DFT results

When TlHP2O6 (space group P-1) is calculated with r²SCAN shifted to the HSE06 gap, the photon energy hν at the 1 per micron onset of direct absorption is 5.90 eV, the calculated E_onset − E_g is 0.32 eV, the photon energy hν at the 10 per micron onset of direct absorption is 6.24 eV, the α_dir(589 nm) is 0.00 per μm and the limiting efficiency of a 0.5-micrometre-thick solar cell based on the direct absorption spectrum is 0.0 %.
We ran r²SCAN shifted to the HSE06 gap on Sc3GaO6 (space group R-3) and found that its photon energy hν at the 1 per micron onset of direct absorption is 6.40 eV, its calculated E_onset − E_g is 0.13 eV, its photon energy hν at the 10 per micron onset of direct absorption is 6.64 eV, its α_dir(589 nm) is 0.00 per μm and its limiting efficiency of a 0.5-micrometre-thick solar cell based on the direct absorption spectrum is 0.0 %.
We ran r²SCAN+U shifted to the HSE06 gap on Pb2VF8 (space group C2/m) and found that its photon energy hν at the 1 per micron onset of direct absorption is 4.23 eV, its calculated E_onset − E_g is 0.98 eV, its photon energy hν at the 10 per micron onset of direct absorption is 6.14 eV, its α_dir(589 nm) is 0.00 per μm and its limiting efficiency of a 0.5-micrometre-thick solar cell based on the direct absorption spectrum is 0.3 %.
When KCaGeBr5 (space group C2/c) is calculated with r²SCAN+rVV10 shifted to the HSE06 gap, the photon energy hν at the 1 per micron onset of direct absorption is 4.13 eV, the calculated E_onset − E_g is 0.09 eV, the photon energy hν at the 10 per micron onset of direct absorption is 4.29 eV, the α_dir(589 nm) is 0.00 per μm and the limiting efficiency of a 0.5-micrometre-thick solar cell based on the direct absorption spectrum is 0.0 %.
We ran r²SCAN+rVV10 shifted to the HSE06 gap on C19H14Cl2O3 (space group P21) and found that its photon energy hν at the 1 per micron onset of direct absorption is 4.44 eV, its calculated E_onset − E_g is 0.05 eV, its photon energy hν at the 10 per micron onset of direct absorption is 4.54 eV, its α_dir(589 nm) is 0.00 per μm and its limiting efficiency of a 0.5-micrometre-thick solar cell based on the direct absorption spectrum is 0.0 %.
We ran r²SCAN+rVV10 shifted to the HSE06 gap on BaCuCl3 (space group P21/c) and found that its photon energy hν at the 1 per micron onset of direct absorption is 4.74 eV, its calculated E_onset − E_g is 0.26 eV, its photon energy hν at the 10 per micron onset of direct absorption is 5.05 eV, its α_dir(589 nm) is 0.00 per μm and its limiting efficiency of a 0.5-micrometre-thick solar cell based on the direct absorption spectrum is 0.0 %.
When RaPdTeO6 (space group P312) is calculated with r²SCAN shifted to the HSE06 gap, the photon energy hν at the 1 per micron onset of direct absorption is 3.36 eV, the calculated E_onset − E_g is 0.08 eV, the photon energy hν at the 10 per micron onset of direct absorption is 3.66 eV, the α_dir(589 nm) is 0.00 per μm and the limiting efficiency of a 0.5-micrometre-thick solar cell based on the direct absorption spectrum is 1.9 %.
We ran r²SCAN+U shifted to the HSE06 gap on Rb3Li2VF8 (space group P-3m1) and found that its photon energy hν at the 1 per micron onset of direct absorption is 5.79 eV, its calculated E_onset − E_g is 2.14 eV, its photon energy hν at the 10 per micron onset of direct absorption is 7.69 eV, its α_dir(589 nm) is 0.00 per μm and its limiting efficiency of a 0.5-micrometre-thick solar cell based on the direct absorption spectrum is 0.1 %.
When Rb4ZnSi2O7 (space group P-1) is calculated with r²SCAN shifted to the HSE06 gap, the photon energy hν at the 1 per micron onset of direct absorption is 5.55 eV, the calculated E_onset − E_g is 1.31 eV, the photon energy hν at the 10 per micron onset of direct absorption is 6.41 eV, the α_dir(589 nm) is 0.00 per μm and the limiting efficiency of a 0.5-micrometre-thick solar cell based on the direct absorption spectrum is 0.0 %.
When Rb4LaAc3S8 (space group R-3m) is calculated with r²SCAN+rVV10 shifted to the HSE06 gap, the photon energy hν at the 1 per micron onset of direct absorption is 3.76 eV, the calculated E_onset − E_g is 0.11 eV, the photon energy hν at the 10 per micron onset of direct absorption is 3.94 eV, the α_dir(589 nm) is 0.00 per μm and the limiting efficiency of a 0.5-micrometre-thick solar cell based on the direct absorption spectrum is 0.4 %.
When AgPO3 (space group P21/c) is calculated with r²SCAN shifted to the HSE06 gap, the photon energy hν at the 1 per micron onset of direct absorption is 4.67 eV, the calculated E_onset − E_g is 0.84 eV, the photon energy hν at the 10 per micron onset of direct absorption is 6.31 eV, the α_dir(589 nm) is 0.00 per μm and the limiting efficiency of a 0.5-micrometre-thick solar cell based on the direct absorption spectrum is 0.0 %.
We ran r²SCAN+rVV10 shifted to the HSE06 gap on C12H14B2F8N2 (space group P21/c) and found that its photon energy hν at the 1 per micron onset of direct absorption is 4.03 eV, its calculated E_onset − E_g is 0.00 eV, its photon energy hν at the 10 per micron onset of direct absorption is 4.04 eV, its α_dir(589 nm) is 0.00 per μm and its limiting efficiency of a 0.5-micrometre-thick solar cell based on the direct absorption spectrum is 0.0 %.
When RbHgCl3 (space group C2/m) is calculated with r²SCAN+rVV10 shifted to the HSE06 gap, the photon energy hν at the 1 per micron onset of direct absorption is 4.09 eV, the calculated E_onset − E_g is 0.04 eV, the photon energy hν at the 10 per micron onset of direct absorption is 4.56 eV, the α_dir(589 nm) is 0.00 per μm and the limiting efficiency of a 0.5-micrometre-thick solar cell based on the direct absorption spectrum is 0.0 %.
We ran r²SCAN+rVV10 shifted to the HSE06 gap on IrBrCl2 (space group C2/m) and found that its photon energy hν at the 1 per micron onset of direct absorption is 3.20 eV, its calculated E_onset − E_g is 0.24 eV, its photon energy hν at the 10 per micron onset of direct absorption is 3.37 eV, its α_dir(589 nm) is 0.00 per μm and its limiting efficiency of a 0.5-micrometre-thick solar cell based on the direct absorption spectrum is 2.6 %.
When C8H12FeKN8 (space group C2/c) is calculated with r²SCAN+rVV10 shifted to the HSE06 gap, the photon energy hν at the 1 per micron onset of direct absorption is 3.18 eV, the calculated E_onset − E_g is 0.10 eV, the photon energy hν at the 10 per micron onset of direct absorption is 4.71 eV, the α_dir(589 nm) is 0.00 per μm and the limiting efficiency of a 0.5-micrometre-thick solar cell based on the direct absorption spectrum is 0.6 %.
When BeTe (space group P42/mnm) is calculated with r²SCAN shifted to the HSE06 gap, the photon energy hν at the 1 per micron onset of direct absorption is 3.68 eV, the calculated E_onset − E_g is 1.01 eV, the photon energy hν at the 10 per micron onset of direct absorption is 4.36 eV, the α_dir(589 nm) is 0.00 per μm and the limiting efficiency of a 0.5-micrometre-thick solar cell based on the direct absorption spectrum is 0.8 %.